With r²SCAN, we obtain for a (110)-oriented CuScW2O8 surface [C2/c] a surface energy σ of 0.67 J m⁻².
Calculations on a (10-11)-oriented Y3Ag2Al7 surface [R-3m] with r²SCAN yield a surface energy σ of 1.34 J m⁻².
With GGA-PBEsol, we obtain for a (001)-oriented TaNb2O6 surface [P42/mnm] a surface energy σ of 1.26 J m⁻².
With r²SCAN+rVV10, we obtain for a (120)-oriented Sb(BF4)F4 surface [Cmcm] a surface energy σ of 0.13 J m⁻².
Calculations on a (112)-oriented TaVO4 surface [I-4m2] with r²SCAN yield a surface energy σ of 1.21 J m⁻².
Calculations on the (112) surface of Rh2TiAl [I4/mmm] with r²SCAN yield a surface energy σ of 1.95 J m⁻².
With r²SCAN+rVV10, we obtain for a (001)-oriented NaLa3Ga4 surface [Pmmn] (a different cut) a surface energy σ of 0.38 J m⁻².
With r²SCAN, we obtain for a (110)-oriented Na3SeF surface [P4/mbm] (a different cut) (remark: may be polar) a surface energy σ of 1.21 J m⁻².
With r²SCAN, we obtain for a (021)-oriented LiCu3ZnSi2S7 surface [Cc] (remark: may be polar) a surface energy σ of 0.53 J m⁻².
Calculations on a (11-20)-oriented Sc3InO6 surface [R3] with r²SCAN yield a surface energy σ of 1.63 J m⁻².
Calculations on a (221)-oriented Os2TaAl surface [Fm-3m] with r²SCAN+rVV10 yield a surface energy σ of 3.88 J m⁻².
Calculations on the (010) surface of Sc2In(AsO4)3 [Imma] with r²SCAN yield a surface energy σ of 0.65 J m⁻².
With r²SCAN+rVV10, we obtain for a (114)-oriented PmCd2F7 surface [I4/m] a surface energy σ of 0.87 J m⁻².
Calculations on a (113)-oriented Ti2FeCo5 surface [P4/mmm] with r²SCAN yield a surface energy σ of 2.48 J m⁻².
With r²SCAN, we obtain for a (130)-oriented Na5WSbSe8 surface [C2] a surface energy σ of 0.20 J m⁻².
Calculations on a (103)-oriented CuNbS3 surface [Pnma] with r²SCAN yield a surface energy σ of 0.27 J m⁻².
With r²SCAN, we obtain for the (010) face of Ba2BiO2(AsO4) [Cmc21] a surface energy σ of 0.49 J m⁻².
With r²SCAN, we obtain for a (001)-oriented Ti3Ru2Pb2 surface [I4/mmm] a surface energy σ of 0.17 J m⁻².
With r²SCAN, we obtain for a (100)-oriented Hf4N5 surface [I4/m] a surface energy σ of 1.70 J m⁻².
With r²SCAN+rVV10, we obtain for a (001)-oriented SrBiO2Cl surface [I4mm] (remark: may be polar) a surface energy σ of 0.51 J m⁻².
With r²SCAN, we obtain for a (110)-oriented Sr23ZnZr4O32 surface [Cm] a surface energy σ of 0.62 J m⁻².
Calculations on a (103)-oriented ThCr2Si2-type NdCo2Si2 surface (NM calculation) with r²SCAN yield a surface energy σ of 1.72 J m⁻².
With r²SCAN, we obtain for the (201) surface of Y2Zn4HfO4S5 [P-4m2] (remark: may be polar) a surface energy σ of 0.98 J m⁻².
With r²SCAN, we obtain for a (001)-oriented Zr5Ir3Au7 surface [Cmcm] a surface energy σ of 1.35 J m⁻².